Calculated properties

| compound | symmetry | method | Zr 4d partial density of states at the Fermi level per eV per Zr atom | Co 3d partial density of states at the Fermi level per eV per Co atom | H 1s partial density of states at the Fermi level per eV per H atom |
|---|---|---|---|---|---|
| tetragonal Zr2CoH5 | P4/ncc | DFT-r2SCAN | 0.51 | 0.51 | 0.008 |